Calculated properties

[r2SCAN with HSE06 band edges] LaZnSbO in P4/nmm, Li incorporated on the Zn sublattice (remark: Its formation energy is below zero at every Fermi level, so either the crystal takes up this defect in bulk, or a competing phase that would limit it isn't listed): E(0/-1) - E_VBM = 0.01 eV, E_CBM - E(0/-1) = 0.57 eV
[r2SCAN+rVV10 with HSE06 band edges] stibnite-type BiSbSe₃, Se interstitial (remark: further charges may be stable): E(0/-2) - E_VBM = 1.19 eV, E_CBM - E(0/-2) = 0.14 eV
[r2SCAN with HSE06 band edges] La3AlO6 in Cmc21, N on O's site, site 4a at 0 0.45 0.69 (remark: further charges may be stable): E(+3/+2) - E_VBM = 1.26 eV, E_CBM - E(+3/+2) = 4.53 eV, E(+2/0) - E_VBM = 1.57 eV, E_CBM - E(+2/0) = 4.22 eV, E(0/-1) - E_VBM = 2.43 eV, E_CBM - E(0/-1) = 3.37 eV
[r2SCAN with HSE06 band edges] Ca₃Al₂P₄ in C2/c, O incorporated on the P sublattice, site 8f at 0.16 0.09 0.94 (remark: further charges may be stable): E(+1/-1) - E_VBM = 1.74 eV, E_CBM - E(+1/-1) = 0.19 eV
[hybrid DFT (HSE06)] CdZnTe₂ in P4̄m2, F incorporated on the Te sublattice: E(+1/-1) - E_VBM = 1.19 eV, E_CBM - E(+1/-1) = 0.63 eV
[r2SCAN with HSE06 band edges] Ba3Ti2O7 in Fmm2, Cl on O's site, site 8c at 0 0.19 0.51: E(+1/0) - E_VBM = 3.85 eV, E_CBM - E(+1/0) = 0.02 eV
[hybrid DFT (HSE06)] Nb₃TeI₇ in P3m1, vacant I site, site 3d at 0.5 0.5 0.22: E(+1/0) - E_VBM = 0.94 eV, E_CBM - E(+1/0) = 0.23 eV
[r2SCAN+rVV10 with HSE06 band edges] Cs₂RbGe₂Br₇ in C2/m, vacant Rb site: E(0/-1) - E_VBM = 0.01 eV, E_CBM - E(0/-1) = 1.76 eV